Calculated properties

crystal  symmetry  system  functional  result
Ge2SbTe4  C2/m  (110) surface, 11.6 Å film  HSE06  WF 4.59 eV
BaEu3Ti4O10  I4/mmm  -  MACE-MPA-0 (machine-learned potential)  isotropic aggregate V_S 3.186 km/s; θ_D^el 440.1 K